At the level of a mean-field microkinetic model on RPBE//rev-vdW-DF2 (worse than guessing on published processes), the WOCl4/B2H6 thermal ALD process for W on W(110) (doses: 10 Pa for 2 s then 100 Pa for 10 s, with 5 s purges) (remark: this model missed its lab check; self-limited growth) shows a net W growth per cycle at 300 °C of 3.5 atoms/nm² and a net W growth per cycle at 400 °C of 8.3 atoms/nm².